| Compound | System | Functional | Remark | Result |
|---|---|---|---|---|
| CH4 adsorption complex on clean Ni(100) | molecularly adsorbed at 1.04 per nm² | rev-vdW-DF2 | the same calculation in r2SCAN+rVV10 missed its lab check | ΔE_ads (negative means binding) -0.13 eV |
| Ni(iPr-amd)2 adsorbed on Ni/Si-terminated NiSi(111) precovered with 3.9 CH3 per nm² | 1.54 nm² cell, iPr-amd: N,N'-diisopropylacetamidinate | r2SCAN+rVV10//rev-vdW-DF2 | the same calculation in rev-vdW-DF2 missed its lab check on clean surfaces; an adsorbed state may be short-lived | binding energy to the surface (negative if bound) -1.17 eV |
| MeOH adsorbate on a clean NiO(100) surface | molecularly adsorbed at 0.73 per nm² | rev-vdW-DF2//r2SCAN+rVV10 | not checked against measurements; no Hubbard U | ΔE_ads (negative means binding) -0.73 eV |
| ZrCl4 adsorbed on GaN(0001), with three Cl for every four top Ga atoms | coverage 0.95 per nm², intact | RPBE-D3//r2SCAN+rVV10 | not checked against measurements; the slab has an unscreened polarization field; a bond of the surface opens | ΔE_ads (negative means binding) -0.12 eV |
| SiH2Cl2 adsorbate on the Si termination of TaSi2(10-12) with an existing N(CH3)2 adlayer (3.9 N(CH3)2 nm⁻²) | in-plane cell area 1.53 nm² | r2SCAN+rVV10//rev-vdW-DF2 | the same calculation in rev-vdW-DF2 missed its lab check on clean surfaces; an adsorbed state may be short-lived; it may split as it lands | binding energy to the surface (negative if bound) -0.38 eV |
| WBr5 on Si-terminated tetragonal WSi2(112) with 6.4 preadsorbed Cl atoms per nm² | in-plane cell area 1.24 nm² | RPBE//rev-vdW-DF2 | the same calculation in rev-vdW-DF2 missed its lab check on clean surfaces; the surface itself rearranges; the layer rearranges into a higher form than its reference, and a lower one may exist; the layer has a lower arrangement that the search missed; may include a further rebuilding of the surface | binding energy to the surface (negative if bound) 0.96 eV |
| CH3 adsorbate on the NiAl(110) slab with mixed Al–Ni termination and a pre-existing adlayer of 3.2 PF3 units per nm² | in-plane cell area 0.94 nm² | optB88-vdW//rev-vdW-DF2 | the same calculation in rev-vdW-DF2 missed its lab check on clean surfaces | binding energy to the surface (negative if bound) -1.68 eV; ΔE_ads relative to the clean surface (positive = weaker adsorption) -0.09 eV |
| atomic Cl adsorbate on the Si termination of NbSi2(10-12) after preadsorption of N to an areal density of 3.9 atoms/nm² | in-plane cell area 1.53 nm² | optB88-vdW//rev-vdW-DF2 | the same calculation in rev-vdW-DF2 missed its lab check on clean surfaces; the surface itself rearranges; the layer rearranges into a lower form than its reference; the search may have missed a lower arrangement of the layer | binding energy to the surface (negative if bound) -3.72 eV; ΔE_ads relative to the clean surface (positive = weaker adsorption) -0.04 eV |
| SiH2(NHtBu)2 adsorbed on bare bixbyite In2O3(111) | molecularly adsorbed at 0.56 per nm² | HSE06-D3//r2SCAN+rVV10 | not checked against measurements; at best metastable, as a reacted form is lower in r2SCAN+rVV10 | ΔE_ads (negative means binding) -2.20 eV |
| MoOCl3 adsorbed on Mo(110) precovered with 14.3 Zn per nm² | 1.12 nm² cell | optB88-vdW//rev-vdW-DF2 | the same calculation in rev-vdW-DF2 missed its lab check on clean surfaces | binding energy to the surface (negative if bound) -1.90 eV |
| CF4 on the clean wurtzite ZnO(10-10) surface | molecularly adsorbed at 0.75 per nm² | ωB97M-V//r2SCAN+rVV10 | not checked against measurements | ΔE_ads (negative means binding) -0.31 eV |
| AlCl3 on Al/Sc-terminated Al3Sc(111) at an initial Al adatom coverage of 16.4 × 10¹⁴ cm⁻² | in-plane cell area 1.16 nm² | RPBE//rev-vdW-DF2 | the same calculation in rev-vdW-DF2 missed its lab check on clean surfaces; the surface itself rearranges; an adsorbed state may be short-lived | binding energy to the surface (negative if bound) -1.00 eV; ΔE_ads relative to the clean surface (positive = weaker adsorption) -0.10 eV |
| Co(acac)2 adsorbed on Si-terminated CoSi2(111) precovered with 4.7 I per nm² | 1.49 nm² cell, acac: acetylacetonate | rev-vdW-DF2 | this method missed its lab check on clean surfaces | binding energy to the surface (negative if bound) -0.87 eV |
| WCl5 on the silanol-free α-quartz SiO2(0001) surface terminated by Si–O–Si bridges | molecularly adsorbed at 0.70 per nm² | r2SCAN+rVV10 | not checked against measurements | ΔE_ads (negative means binding) -0.42 eV |
| Hf(NMe2)4 adsorbed on Ge(110), with one H on each top Ge atom | molecularly adsorbed at 0.74 per nm² | ωB97M-V//r2SCAN+rVV10 | not checked against measurements | ΔE_ads (negative means binding) -0.68 eV |
| TaF5 adsorbed on Al-terminated Al3Ta(110) precovered with 2.9 I per nm² | 1.4 nm² cell | optB88-vdW//rev-vdW-DF2 | the same calculation in rev-vdW-DF2 missed its lab check on clean surfaces; an adsorbed state may be short-lived | binding energy to the surface (negative if bound) -2.22 eV; ΔE_ads relative to the clean surface (positive = weaker adsorption) 0.12 eV |